Calculated properties

With transition-state theory on optB88-vdW//r2SCAN+rVV10, we obtain for the reaction O-[C3H9Si]* + ZnEt2 → O-ZnEt* + [C3H9Si]Et (ZnEt2 = diethylzinc) at a full inhibitor layer of (dimethylamino)trimethylsilane (bound by SiMe3(NMe2) + H* → SiC3H9* + C2H7N; 2.7 per nm²), less one molecule per cell, on amorphous Al₂O₃ surface bearing 7.2 OH groups per nm² (1.11 nm² cell, gas at 10 Pa) (remark: not checked against measurements; one patch of a glass that a learned potential made; the slab has a lower form; with estimated vibrations) a log10 of the net rate per site in s⁻¹ at 150 °C, ignoring competing reactions of -16.6, a log10 of the net rate per site in s⁻¹ at 250 °C, ignoring competing reactions of -13.0 and a log10 of the net rate per site in s⁻¹ at 350 °C, ignoring competing reactions of -11.1.
With transition-state theory on r2SCAN+rVV10, we obtain for the reaction [C6H6N]* + Mo(MeCp)(CO)2(NO) → [C6H6N]Mo(MeCp)(CO)(NO)* + CO (Mo(MeCp)(CO)2(NO) = dicarbonyl(methylcyclopentadienyl)(nitrosyl)molybdenum) at a full inhibitor layer of aniline (bound by aniline → C6H6N* + ½ H2; 4.5 per nm²), less one molecule per cell, on bare TiN(100) (1.78 nm² cell, gas at 10 Pa) (remark: not checked against measurements; from a constrained structure, not a true saddle; its electronic state is in doubt; with estimated vibrations) a log10 of the net rate per site in s⁻¹ at 150 °C, ignoring competing reactions of -12.9, a log10 of the net rate per site in s⁻¹ at 250 °C, ignoring competing reactions of -11.1 and a log10 of the net rate per site in s⁻¹ at 350 °C, ignoring competing reactions of -9.9.